When a C–Zr defect pair (C_Al–Zr_Al) in sapphire (alumina) (charge +1, spin 1/2, about C3 symmetry, nucleus: Al with 6 O at 1.82 to 2.14 Å, 3.19 Å from the atom with the most spin, mean of 3 alike) is calculated with DD-PBE0 on HSE06 geometries (remark: this charge is never the stable one), the ²⁷Al nuclear quadrupole coupling constant (NQCC) is 5.32 MHz and the net spin within the atom's Voronoi cell is 0.006 electrons.
We ran HSE06 hybrid DFT on a S–vacancy defect pair (S_N–Va_Al) in wurtzite aluminum nitride (P6_3mc) (charge +1, spin 3/2, about Cs symmetry, nucleus: Al with 4 N at 1.88 to 1.90 Å, 1.9 Å from the atom with the most spin, mean of 2 alike) (remark: the ground state is unsure) and found that its ²⁷Al nuclear quadrupole coupling constant (NQCC) is 4.55 MHz, its quadrupolar asymmetry parameter ηQ is 0.12, its net spin within the atom's Voronoi cell is 0.003 electrons, its s-projected spin magnetization within the atom's PAW sphere is -0.003 electrons, its p-orbital spin population in the atom's PAW sphere is -0.004 electrons and its atomic d spin population ρd (PAW sphere) is 0.004 electrons.